Calculated properties

Q: What does HISS+SOC give for Hf2Se3Te (Pm)?
A: The calculated widest gap near the Fermi level is 0.541 eV and the calculated gap between filled and empty levels is 0.541 eV.

Task: estimate the r2SCAN result for neutral antisite Pb on the S sublattice (site 1 of 5) in Pb8S5Se3 (Pm) (32-atom cell).
Answer: net spin moment of the cell 1.905 μB and largest spin moment on one atom 0.473 μB

Task: estimate the r2SCAN result for a (11-20)-oriented surface of Sr2CuSi (R3m) (10.4 Å film).
Answer: work function 2.83 eV

Task: estimate the HSE12 result for a (010)-oriented film of MgSiPAs (about 8 Å thick ({110} on the underlying tetragonal axes), with Sb for the outermost As).
Answer: calculated smallest direct gap 1.639 eV

Q: What does HSE06 give for C substituting for O (site 1 of 2) in KSrNb2O6 (Cmmm) (1 in 18)?
A: The substitution energy is 5.93 eV.

Q: What does r2SCAN+SOC give for a (110)-oriented surface of MgZrPdZn (F-43m) (18.3 Å film)?
A: The density of states within about 0.2 eV of the Fermi level is 0.502 states/eV per atom.

Task: estimate the r2SCAN+SOC result for neutral antisite Ge on the Pd sublattice in IrPdGe2 (Pmn2_1) (32-atom cell).
Answer: density of states within about 0.4 eV of the Fermi level 0.262 states/eV per atom

Q: What does DD-r2SCANH give for Zn replacing Li in RbLiCrO4 (P6_3) (1 in 6)?
A: The calculated widest gap near the Fermi level is 3.715 eV, the calculated gap between filled and empty levels is 1.050 eV, the net spin moment of the cell is 1 μB and the largest spin moment on one atom is 0.423 μB.

Q: What does TM give for Cl replacing C in Zr3AlC2 MAX phase (1 in 12)?
A: The density of states within about 0.4 eV of the Fermi level is 0.348 states/eV per atom.

Task: estimate the r2SCAN+D3(BJ) result for As substituting for Si in NbSiSe (P4/nmm) (1 in 8).
Answer: density of states within about 0.4 eV of the Fermi level 0.394 states/eV per atom

Q: What does HSE06+D3 give for a sheet of NbS2H (R3m) (3 layers)?
A: The calculated band gap is 2.62 eV.

Task: estimate the HISS result for Cr2Ta2C3 (C2/m).
Answer: density of states within about 0.2 eV of the Fermi level 0.270 states/eV per atom

Task: estimate the HSE06 result for La2SbTe3 (P4/nmm) (remark: doubtful).
Answer: density of states within about 0.4 eV of the Fermi level 0.168 states/eV per atom

Q: What does LDA give for the (111) surface of Mg2Si (Fm-3m) (3.7 Å film)?
A: The electron affinity is 3.09 eV.

Task: estimate the vdW-DF-cx result for a (100)-oriented surface of Hg3STe2 (Cmc2_1) (20.0 Å film).
Answer: electron affinity 4.92 eV

Task: estimate the PBEsol result for Mg replacing Ag in Co2AgAl (P-6m2) (1 in 9).
Answer: substitution energy -1.00 eV

Q: What does HSE03 give for the (100) surface of RuRh2Pt (I-4m2) (9.5 Å film) (remark: doubtful)?
A: The density of states within about 0.2 eV of the Fermi level is 1.117 states/eV per atom.

Q: What does r2SCAN give for a (100)-oriented surface of La2NBi (P4/nmm) (7.2 Å film)?
A: The work function is 2.87 eV.

Q: What does PBEsol give for Al replacing Co in β-CoGa (1 in 16)?
A: The substitution energy is 1.45 eV.

Task: estimate the PBEsol result for a neutral missing Cu atom in CaCu4Si3 (P4/mmm) (32-atom cell).
Answer: density of states within about 0.4 eV of the Fermi level 0.385 states/eV per atom

Q: What does HSE12s give for a (100)-oriented surface of Ba2YO3F (P4/nmm) (4.3 Å film)?
A: The ionization potential is 4.84 eV.

Task: estimate the r2SCAN result for Mg replacing Si (site 1 of 2) in diplatinum silicide (P31m) (1 in 9).
Answer: density of states within about 0.4 eV of the Fermi level 0.252 states/eV per atom

Task: estimate the PBEsol result for LiCd2GaSe4 (I-42m).
Answer: density 4.996 g/cm³, mean distance to the nearest neighbour 2.492 Å, lattice constant a 5.987 Å, lattice constant c 11.45 Å and mean distance from Cd to its 4 nearest neighbours 2.624 Å

Task: estimate the LDA result for a neutral Ca-on-Ba antisite in BaCaMnTe3 (Cmcm) (36-atom cell, from the pure elements) (remark: not the ground state; doubtful: it includes the strain energy of another functional's geometry).
Answer: defect formation energy 1.22 eV

Task: estimate the r2SCAN result for Mg2Au4AgAl (R-3m).
Answer: lattice constant a 4.573 Å and lattice constant c 22.57 Å

Task: estimate the SOGGA result for Sn replacing Hf in HfTaN2 (P-3m1) (1 in 9).
Answer: substitution energy 4.20 eV

Q: What does PBEsol give for a (110)-oriented surface of SrHN (I4mm) (13.2 Å film)?
A: The electron affinity is 1.28 eV.

Task: estimate the r2SCAN+rVV10 result for a neutral missing Te atom (site 7 of 7) in TiMo3STe7 (Pm) (24-atom cell).
Answer: mean outward shift of the defect site's first shell of neighbours -0.077 Å and largest shift of a host atom 0.152 Å

Task: estimate the HISS result for a (100)-oriented surface of YAu4 (C2/m) (10.0 Å film).
Answer: density of states within about 0.2 eV of the Fermi level 0.318 states/eV per atom

Task: estimate the OFR2 result for Sc2SiGeO7 (Imma) (remark: doubtful: it includes the strain energy of another functional's geometry).
Answer: energy of mixing from Sc2Si2O7 and Sc2Ge2O7 in the Fd-3m structure 2.492 meV/atom

Task: estimate the r2SCAN result for a (11-20)-oriented surface of PtAg2Cu4 (R3m) (5.4 Å film).
Answer: work function 4.45 eV

Task: estimate the HSEsol result for Heusler-type trimanganese silicide (remark: doubtful: the run may have ended in a false, metastable or unconverged electronic or spin state).
Answer: density of states within about 0.4 eV of the Fermi level 0.317 states/eV per atom, spin polarisation near the Fermi level -90.75 % and largest spin moment on one atom 1.166 μB
In experiments on it, the ordered moment is 2 μB (Heusler type, for Mn, Mn I site, approximate).